{"formula": "tetragonal rutile tin(IV) oxide", "case": "Pt(Sn) defect, charge +1, spin 1/2, about D2h symmetry", "xc": "HSE06", "summed spin population Σρ(O) [electrons]": 0.56, "summed spin population Σρ(Pt) [electrons]": 0.45, "summed spin population Σρ(Sn) [electrons]": -0.01}
{"formula": "bixbyite yttrium(III) oxide", "case": "Ti(Y) defect, S = 1/2 center of charge 0 and roughly S6 symmetry, on the Y site coordinated by 6 O at 2.28 Å on average", "xc": "HSE06", "summed spin population Σρ(O) [electrons]": 0.07, "summed spin population Σρ(Ti) [electrons]": 0.92, "summed spin population Σρ(Y) [electrons]": 0.01}
{"formula": "ZnO (zinc monoxide)", "case": "Te(O) defect, +1 charge state, S = 1/2, symmetry close to C1", "xc": "r2SCAN on HSE06 geometries", "summed spin population Σρ(O) [electrons]": 0.39, "summed spin population Σρ(Te) [electrons]": 0.46, "summed spin population Σρ(Zn) [electrons]": 0.15}
{"formula": "monoclinic ZrO2", "sg": "P21/c", "case": "Zn on Zr's site, charge -1, spin 1/2, about C1 symmetry", "xc": "r2SCAN on HSE06 geometries", "remark": "this charge is never the stable one", "summed spin population Σρ(O) [electrons]": 1.03, "summed spin population Σρ(Zn) [electrons]": 0.01, "summed spin population Σρ(Zr) [electrons]": -0.03}